Computed values

orthorhombic NiAg (Pmma)
functional: MACE-MPA-0 (machine-learned potential)
heat of formation: 0.28 eV atom⁻¹

trigonal BaRhO$_{6}$Br (P312)
functional: MS2
heat of formation: -1.00 eV atom⁻¹

monoclinic WNi$_{2}$ (C2/m)
functional: RPA@r2SCAN
heat of formation: 0.07 eV atom⁻¹

cubic TaMoW$_{2}$ (Fm$\bar{3}$m)
functional: RPA@r2SCAN
heat of formation: -0.08 eV atom⁻¹

tetragonal Sr$_{2}$Ag$_{4}$Si$_{3}$ (I$\bar{4}$m2)
functional: LAK
remark: doubtful: it includes the strain energy of another functional's geometry
heat of formation: -0.13 eV atom⁻¹

monoclinic strontium mononitride (SrN) (C2/m)
functional: DFT (LDA)
remark: doubtful: it includes the strain energy of another functional's geometry
heat of formation: -1.06 eV atom⁻¹

orthorhombic YNiCu (Pmma)
functional: MACE-MPA-0 (machine-learned potential)
heat of formation: -0.32 eV atom⁻¹

rhombohedral Ge$_{6}$PbTe$_{8}$ (R$\bar{3}$)
functional: rev-vdW-DF2
heat of formation: -0.02 eV atom⁻¹

tetragonal TlAu$_{2}$PO$_{4}$ (I$\bar{4}$2m)
functional: DFT-r2SCAN
heat of formation: -1.06 eV atom⁻¹

Ag2Cu5 (I4/mmm), started as I4/mmm
functional: AM05
remark: doubtful: it includes the strain energy of another functional's geometry
heat of formation: 0.05 eV atom⁻¹

orthorhombic NaSbTe$_{2}$ (Amm2), P1 atomic arrangement with 50% mixed pairs
functional: DFT-PBEsol
heat of formation: -0.43 eV atom⁻¹

Pb2CdSn2S5 (R-3m)
functional: DFT-r2SCAN
heat of formation: -0.56 eV atom⁻¹